SrMnGeO$_5$ [P2$_1$2$_1$2$_1$]
functional: r2SCAN+U
average volume per atom: 14 Å^3/atom

Mn$_2$SiO$_6$ [Pbcn]
functional: hybrid DFT (HSE06)
maximum atomic magnetic moment μ$_{max}$: 2.55 μB
magnetization: 0.00 T
energy by which FM order is favored over the best competing order: -14 meV per magnetic atom